{"formula": "intermediate in the gas-phase oxidative addition of PH3 to Ni(CO)3 to give NiH(PH2)(CO)3", "case": "S = 0, new bonds formed and old bonds not yet broken", "xc": "ωB97X-D3(BJ)", "ΔS(298 K, 1 bar) relative to separated reactants [J/(mol K)]": -123.6, "Hirshfeld group charge Q of the atoms originating from the first reactant [e]": -0.06}
{"formula": "one Nb atom on free-standing monolayer 1H-WSe2 with O in place of one Se of the upper face", "case": "where it lands from above, in a periodic sheet of 81 atoms", "xc": "r2SCAN+rVV10", "HOMO energy relative to the vacuum level on the atom's side [eV]": -4.01, "E_LUMO − E_vac (atom side) [eV]": -3.63}
{"formula": "polar orthorhombic Hf0.5Zr0.5O2 with Ti substituting for 12.5% of the cations", "case": "epitaxially strained to the (111) plane of the polar phase at -2% biaxial strain, in its own lowest-energy orientation, single Hf14Zr14Ti4O64 SQS", "xc": "HSE06 on r2SCAN+rVV10 geometries", "remark": "not checked against measurements", "energy relative to the polar orthorhombic Pca2_1 film [meV per formula unit]": -0.6}
{"formula": "monoclinic Ga2O3", "case": "hydrogen–titanium complex (H_i–Ti_Ga), charge +1, spin 1/2, on the Ga site with 6 O at a mean 2.00 Å, about C1 symmetry, nucleus: O with 2 Ga at 1.83 to 1.93 Å and 1 Ti at 1.99 Å, 1.99 Å from the atom with the most spin", "xc": "r2SCAN on HSE06 geometries", "C_Q(¹⁷O) [MHz]": -3.73, "spin-up minus spin-down electron count in the atom's Voronoi cell [electrons]": 0.021}
{"formula": "*SiHF3 → *SiF3 + *H on the Co/Si-terminated CoSi2(110) facet", "xc": "optB88-vdW//rev-vdW-DF2", "remark": "not checked against measurements", "reaction energy with each species adsorbed separately [eV]": -0.65}
{"formula": "cubic Y2O3", "case": "substitutional calcium impurity at the yttrium site, Y site surrounded by 6 O atoms averaging 2.28 Å away, m_tot(q = +1) = 2 μB, m_tot(q = 0) = 1 μB", "xc": "hybrid DFT (HSE06)", "remark": "the same atoms are lower as another defect; the carrier changes its orbital on the way; the host also self-traps holes; from an extrapolated curve; such barriers missed their lab check, and real ones can be far lower", "ΔE_b for hole capture, q = 0 (classical, from potential energy curves along the configuration coordinate) [eV]": 0.11, "ΔE_b for h⁺ capture (Marcus), initial charge state 0 [eV]": 0.12}
{"formula": "hydroxylated anatase TiO2 (001) facet with 4.7 singly coordinated OH groups per nm²", "case": "Al atom (bonded to 3 Cl, and to O of the surface) of intact adsorbed AlCl3, surface coverage 0.78 nm⁻²", "xc": "HSE06 ΔSCF on r2SCAN+rVV10 geometries", "remark": "its lab check passed, but had no case like this; the real surface's full reconstruction is left out; its calibration, in a metal, may not carry over", "Al 2p3/2 core-level binding energy (CLBE, from the surface's pre-adsorption vacuum level, aligned to one measured peak) [eV]": 80.21}
{"formula": "rocksalt CaO with 8 Ca replaced by Sr in a supercell of 16 formula units", "case": "single stress-free SQS cell, P1, axes a_pc ≤ b_pc ≤ c_pc", "xc": "DFT (LDA)", "remark": "the same calculation in r2SCAN+rVV10 missed its lab check", "wavenumber of the soft transverse optical phonon polarised along a [cm-1]": 155, "soft TO mode frequency for E ∥ b [cm-1]": 179, "soft-mode frequency along the c axis [cm-1]": 174, "relative weight of the soft mode in the phonon part of the permittivity (E ∥ a)": 0.14, "fractional soft-mode contribution to ε_ion along b": 0.13, "Δε_soft/ε_ion along c": 0.21}
{"formula": "reactant complex of the gas-phase reaction Ta(N(CH3)2)5 + SiH3OH → Ta(N(CH3)2)4(OSiH3) + HN(CH3)2", "case": "singlet; second reactant: a molecular model of a lone silanol, in its smallest model; surface modeled: silica", "xc": "ωB97M-V//ωB97X-D3(BJ)", "remark": "not checked against measurements", "relative enthalpy at 298 K (vs. separated reactants) [kJ/mol]": -29.8}
{"formula": "2H-MoS2", "sg": "P63/mmc", "case": "C on S's site next to C on S's site, 2H polytype, at the measured lattice, charge 0, D3h symmetry, local vibrational mode: the highest of 5, shared by the defect's C and C", "xc": "DFT (r2SCAN)", "Δω_harm (¹²C→¹³C at both defect C atoms) [cm-1]": -26.3}
{"formula": "gaseous BH(NEtMe)", "case": "name: (ethylmethylamido)hydridoboron", "xc": "binary-encounter-Bethe (BEB) theory on G0W0 levels//ωB97X-D3(BJ)", "remark": "not checked against measurements", "total ionization cross section at an incident electron energy of 8 eV [Å²]": 0.0395, "total ionization cross section at an incident electron energy of 10 eV [Å²]": 0.336, "total ionization cross section at an incident electron energy of 12 eV [Å²]": 0.834, "total ionization cross section at an incident electron energy of 15 eV [Å²]": 1.97, "total ionization cross section at an incident electron energy of 20 eV [Å²]": 4.94, "total ionization cross section at an incident electron energy of 30 eV [Å²]": 9.34}
{"formula": "GaN(0001) covered with ¾ Cl per top-layer Ga", "case": "one impact of a neutral 25 eV Kr atom, perpendicular incidence, path 1.42 Å from Cl lying 1.8 Å above the top and 0.16 Å from Ga lying 0.1 Å below the top, slab temperature 0 K, at the time of largest force on the projectile", "xc": "PBEsol on r2SCAN geometries", "remark": "not checked against measurements; one trajectory, not a mean", "potential energy V (zero for the slab at rest with the projectile far away) [eV]": 8.87}
{"formula": "bare NiSi(010), in the setting Pnma, whose b is the shortest axis", "case": "surface Si atom (bonded to 4 Ni and Si, and to N of the adsorbate; 0.2 Å above the adsorbate-free surface's top heavy atom) beside intact adsorbed SiMe3(NHSiMe3), coverage 0.44 per nm²", "xc": "r2SCAN on r2SCAN+rVV10 geometries", "remark": "the thin slab distorts; the surface is metastable, as it has a lower form; at best metastable, as a reacted form is lower", "net Bader charge of the silicon atom in the ground state [e]": 0.67, "QTAIM charge of Si in the presence of the core hole, including the hole's charge [e]": -0.04}
{"formula": "monoclinic ZrO2", "case": "oxygen–hafnium complex (O_i–Hf_Zr), charge +1, spin 1/2, about C1 symmetry, nucleus: O with 1 Hf at 2.05 Å, 2 Zr at 2.09 to 2.15 Å and 1 O at 2.32 Å, 2.32 Å from the atom with the most spin", "xc": "hybrid DFT (HSE06)", "remark": "this charge is never the stable one", "a_iso(¹⁷O) [MHz]": -20.8, "anisotropic part b of the ¹⁷O hyperfine interaction (A∥ = a_iso + 2b) [MHz]": -16.0, "C_Q(¹⁷O) [MHz]": 1.10, "asymmetry parameter of the electric-field-gradient (EFG) tensor": 0.18, "spin-up minus spin-down electron count in the atom's Voronoi cell [electrons]": 0.092, "s contribution to the site's PAW-sphere spin magnetisation [electrons]": 0.003}
{"formula": "ZrO2:(La,Ta) in the polar Pca2₁ phase, on 6.25% and 6.25% of cation sites respectively", "case": "epitaxially strained to the (001) plane of the polar phase at -2% biaxial strain, in its own lowest-energy orientation, single Zr28La2Ta2O64 SQS", "xc": "r2SCAN+rVV10", "V per cation [Å³]": 34.39, "mean of the two in-plane normal stresses (positive in tension) [GPa]": -1.1}
{"formula": "Zn2SnO4 (P4122) doped to 3.1×10²¹ cm⁻³ with Ga on the Zn sublattice (12.5% of sites)", "case": "charge-neutral periodic doping, site bonded to 6 oxygen atoms, cell fixed to the undoped r2SCAN lattice, dopant site symmetry 2, no spin-orbit interaction", "xc": "TASK on r2SCAN geometries", "remark": "not checked against measurements; another form is close in energy, and other methods may prefer it", "CBM shift upon doping, with host-core alignment [eV]": -0.341, "spectral weight retained by the conduction band edge [%]": 98, "Ga share of the CB edge [%]": 5.1}
{"formula": "LaCl3(10-10) surface", "case": "reaction La* + 3 Cl* + 2 THF(g) → La vacancy + LaCl3(THF)2(g) at a top La atom (originally bonded to 8 Cl), 1.96 nm² slab cell", "xc": "r2SCAN+rVV10", "remark": "not checked against measurements", "energy change of the overall reaction per etched atom [eV]": 2.51}
{"formula": "post-reaction complex of the gas-phase protolysis RhF5I + HI → RhF4I2 + HF", "case": "multiplicity: doublet", "xc": "ωB97X-D3(BJ)", "remark": "spin-contaminated", "d(Rh–F) for the bond broken by the reaction [Å]": 3.40, "Mayer bond index of the Rh-F bond that the reaction cleaves": 0.00, "d(H–I) for the bond broken by the reaction [Å]": 4.61, "Mayer bond index of the H-I bond that the reaction cleaves": 0.00, "r_Rh–I (bond formed during the reaction) [Å]": 2.61, "Mayer bond index of the Rh-I bond that the reaction creates": 0.65}
{"formula": "rhombohedral AlLaO3", "case": "substitutional ruthenium impurity at the lanthanum site", "xc": "DFT (r2SCAN)", "closest ruthenium–oxygen distance, charge state +1 [Å]": 1.95, "displacement of Ru from the lattice site in charge state +1 [Å]": 0.92, "closest ruthenium–oxygen distance, charge state 0 [Å]": 1.98, "displacement of Ru from the lattice site in charge state 0 [Å]": 0.91, "closest ruthenium–oxygen distance, charge state -1 [Å]": 2.02, "displacement of Ru from the lattice site in charge state -1 [Å]": 0.95}
{"formula": "reaction Ti(N(CH3)2)2Cl2* → Ti(N(CH3)2)Cl2* + N(CH3)2* on Al-terminated γ-TiAl(110) precovered with 7.3 Cl per nm²", "case": "slab cell with a surface area of 1.37 nm²", "xc": "harmonic transition-state theory on r2SCAN+rVV10//rev-vdW-DF2", "remark": "the same calculation in rev-vdW-DF2 missed its lab check on clean surfaces' barriers; the surface itself rearranges; the layer rearranges into a lower form than its reference; the layer has a lower arrangement that the search missed; counts from the reactant's rearranged layer; the top may be too high, as its layer is in a higher form than the reactant's; the search may have missed a lower arrangement of the layer; may include a further rebuilding of the surface; the layer is metastable; the slab's lower magnetic state isn't used; may be too fast, as any rise to the separated fragments isn't counted", "log10(k_f/s⁻¹) at 200 °C": 0.4, "log10(k_f/s⁻¹) at 300 °C": 1.9, "log10(k_f/s⁻¹) at 400 °C": 3.0}
{"formula": "A-type La2O3", "case": "vacancy–hafnium complex (v_La–Hf_La), charge -3, spin 1/2, about C1 symmetry, nucleus: Hf with 5 O at 1.99 to 2.13 Å, part of the defect, 4.05 Å from the atom with the most spin", "xc": "PBEsol on HSE06 geometries", "remark": "not fully relaxed; probably depends on the cell's size; the isotropic part lacks core polarization", "¹⁷⁷Hf Fermi contact hyperfine interaction [MHz]": 24.8, "¹⁷⁷Hf dipolar HFC A_dip (A∥ = A_iso + 2A_dip) [MHz]": 0.16}
{"formula": "reaction WBr5(g) + 5/4 CH3OH(g) → W(s) + 5/4 CO(g) + 5 HBr(g), per W atom deposited", "xc": "r2SCAN+rVV10//rev-vdW-DF2", "remark": "this method missed its lab check, putting depositions too far uphill", "ΔE_rxn (electronic) [eV]": 3.23, "Δ_rG at 200 °C, p_i = 1 bar for every gas [eV]": 0.09, "Δ_rG at 300 °C, p_i = 1 bar for every gas [eV]": -0.44, "Δ_rG at 400 °C, p_i = 1 bar for every gas [eV]": -0.96}
{"formula": "amorphous ternary oxide containing indium and gallium in a mole ratio of 3 to 1", "case": "In atom (neighbours O at 2.07, 2.09, 2.27 and 2.31 Å; H at 1.80 Å; nearest metal In at 3.09 Å; 1.8 Å from the defect) at interstitial H (charge -1; as H on metal; nearest metals In at 1.8 Å, In at 2.0 Å, Ga at 2.9 Å, In at 3.1 Å and In at 3.3 Å)", "xc": "DFT (r2SCAN)", "remark": "not checked against measurements; a learned potential made the glass; usually not the lowest form at this charge; without the cell's charged background, about 0.2 eV higher per unit of positive charge; with the core hole its sign may differ", "In 1s XPS binding energy shift (initial-state approximation) referenced to the mean of all In sites in the defect-free film [eV]": 0.39, "initial-state chemical shift of the In 1s XPS binding energy from the same atom's defect-free value [eV]": 0.14}
{"formula": "La2Hf2O7 (amorphous)", "case": "reaction Hf-O + HF → Hf-F + H-O of one molecule with one Hf-O bond, at one 2.3 Å bond picked as typical, with the attacked Hf bonded to 7 O, and the leaving O to 3 Hf and 2 La at angles of 80°, 93°, 99° and 159° to the bond", "xc": "PBE0-D3(BJ) on r2SCAN+rVV10 geometries", "remark": "a learned potential made the glass; the molecule falls apart with no barrier; the attacked bond doesn't fully break", "theoretical zone-center band gap of the reacted supercell [eV]": 6.11}
{"formula": "amorphous La2O3 with one added Ag atom", "case": "lowest-energy site per supercell, averaged over supercells", "xc": "DD-PBE0 on r2SCAN geometries", "remark": "not checked against measurements; a learned potential made the glass", "transition level ε(+/-) measured from the VBM [eV]": 3.25}
{"formula": "amorphous Ga-Zn oxide (Ga:Zn = 1:1)", "case": "Ga atom (bonded to 4 O at 1.82 to 1.88 Å) (the 2nd highest in coupling of 3 such), defect-free, quenched sample 4", "xc": "HSE06 on r2SCAN geometries", "remark": "such values missed their lab check; a learned potential made the glass", "gallium-71 quadrupolar coupling C_Q [MHz]": 11.5}
{"formula": "Si(100)-(2×1) slab fully F-capped at the dimers, one F per dimer atom", "case": "etch step Cl(g) → Cl (on its neighbour Si), with none of the surface's bonds parted (the first reaction of Cl• near the Si-Si back bond of (*Si)2SiF2; once the site has reacted with 1 F2), 1.18 nm² slab cell", "xc": "r2SCAN+rVV10", "remark": "this method missed its lab check on barriers; a barrierless path may exist; a lower path may exist; another bond may react more easily; its electronic state is in doubt; semilocal DFT tends to lower or remove radicals' barriers; the etchant has already bound at the start; the path was followed in a higher electronic state; the saddle covers only part of the step; the saddle may be that of another motion", "reverse barrier [eV]": 0.17}
{"formula": "aminated m-HfO2(001) surface with bridging NH2 and bridging OH coverages of 3.8 and 3.8 nm⁻², respectively", "case": "O atom (bonded to 2 O) of intact adsorbed O3, surface coverage 0.95 nm⁻²", "xc": "r2SCAN ΔSCF on r2SCAN+rVV10 geometries", "remark": "not checked against measurements; the surface is metastable, as it has a lower form; at best metastable, as a reacted form is lower; a bond of the surface opens; less sure, as electrons probably drifted into a level that the hole pulls down", "O 1s core-level shift relative to O bonded to 2 O in gas-phase O3 [eV]": -8.59, "final-state shift ΔE_f of the O 1s level relative to O bonded to 2 O in gaseous O3 [eV]": -2.67}
{"formula": "a Ga vacancy near the interface of pseudomorphic Al0.5Ga0.5N on GaN(0001)", "case": "6.2 Å into the GaN from interface 1, the Ga face, (0001), of GaN against Al0.5Ga0.5N, at a site bonded to 4 N", "xc": "DFT (r2SCAN)", "remark": "one site in one model; one charge is only metastable; the defect moves or rebonds away from this site; a broken-symmetry spin state; the same calculation in HSE06 missed its lab check", "ε(+2/+1) − E_VBM, GaN [eV]": -0.05}
{"formula": "dimethylamine (DMA) on clean Au(111)", "case": "undissociated, 0.86 molecules/nm²", "xc": "rev-vdW-DF2", "remark": "the same calculation in r2SCAN+rVV10 missed its lab check; the real surface's reconstruction is left out", "adsorption energy (negative if bound) [eV]": -0.87}
{"formula": "rutile SnO2", "case": "zinc–gallium complex (Zn_Sn–Ga_Sn), charge -2, spin 1/2, about Cs symmetry, nucleus: Sn with 6 O at 1.99 to 2.14 Å, 2.14 Å from the atom with the most spin", "xc": "r2SCAN on HSE06 geometries", "remark": "the isotropic part lacks core polarization", "¹¹⁹Sn isotropic hyperfine parameter [MHz]": 174, "anisotropic ¹¹⁹Sn hyperfine coupling constant b (A∥ = a + 2b) [MHz]": 7.78}
{"formula": "single platinum adatom at an A-type step, with its square microfacet, on Ir(111)", "xc": "r2SCAN+rVV10", "remark": "this method missed its lab check on barriers", "upper-terrace diffusion barrier (hopping) [eV]": 0.305, "migration barrier along the step bottom, by hopping [eV]": 0.872, "step-edge crossing barrier for a downward hop, referenced to the adatom at the upper edge [eV]": 0.386, "additional step-edge barrier for hopping down, taken as descent saddle energy minus terrace saddle energy [eV]": -0.122, "push-out barrier for step descent, from the upper edge [eV]": 0.740, "Ehrlich–Schwoebel barrier for exchange (step-descent saddle energy minus terrace saddle energy) [eV]": 0.232}